Simulation summary

A neutral Se antisite on the Ag site in AgYSrSe₃ (space group C2/m, No. 12) (36-atom cell, μ_i = μ_i(pure element)) was studied in r²SCAN, where its formation energy E_f equals 1.40 eV. A neutral native Ge interstitial in Mg₄BaGe₃ (space group P4/mmm, No. 123) (32-atom cell, μ_i = μ_i(pure element)) was studied in GGA-PBEsol, where its formation energy E_f equals 0.89 eV. A neutral native Se interstitial in ordered WSe₁.₅Te₀.₅ (space group P6̄m2, No. 187) (48-atom cell, μ_i = μ_i(pure element)) was studied in vdW-DF2 (remark: doubtful: it includes the strain energy of another functional's geometry), where its formation energy E_f equals 2.95 eV. A neutral Pd vacancy defect (site 1 of 3) in Sn₂CuPd₅ (space group Pbam, No. 55) (32-atom cell, μ_i = μ_i(pure element)) was studied in PET-MAD-S 1.6 (machine-learned potential), where its formation energy E_f equals 1.20 eV.